Simulation summary

Crystal	Space group	System	Method	Remark	Theoretical electronic band gap [eV]
L10 FeNi	-	shear strain of +1.2% between the [001] and [100] directions	hybrid DFT (HSE06)	doubtful: it relaxed to a cell whose proportions differ from the given one's by over 8%	0.00
tetragonal scandium potassium telluride (ScKTe2)	P-421m, #113	-	DFT-LDA	-	0.64
Mg2AsP7	P1	+2% biaxial strain in the (001) plane	TASK	-	1.07
rhombohedral tin germanide (SnGe3)	R-3m, #166	+1% uniaxial strain parallel to [11-20]	DFT (r2SCAN)	-	0.00
B2 RhAl	Pm-3m	-	WC	-	0.00
orthorhombic Al3P2As	Pmn21, #31	constrained to the Ga3P2As lattice	hybrid DFT (HSE06)	-	1.94
monoclinic NbAu3SeS2Te	Cm, #8	-	DFT (PBEsol)	-	0.59
rhombohedral Cd5SSeTe3	R3m, #160	constrained to the Hg5SSeTe3 lattice	r2SCAN+D3(BJ)-ATM	-	0.59
monoclinic Tl2Li2STe3	C2, #5	(001) biaxial strain, ε = -0.5%	DFT (r2SCAN)	-	0.93
rhombohedral indium gallium phosphide (InGa4P5)	R3m, #160	-1% uniaxial strain parallel to [0001]	hybrid DFT (HSE06)	-	1.96
rhombohedral indium gallium aluminum antimonide (InGaAl3Sb5)	R3m, #160	-	HLE17	-	0.25
monoclinic Ag3ScAs2O8	C2/m, #12	6 GPa	hybrid DFT (HSE06)	doubtful: two programs disagree under PBEsol	2.70